Computed values

Calculations on SnGe6Si3 (Cm) (+2.4% uniaxial strain along [100]) with GGA-PBEsol yield a longest distance from Ge to its first shell of neighbours of 2.654 Å and a mean transverse strain of -0.407 %.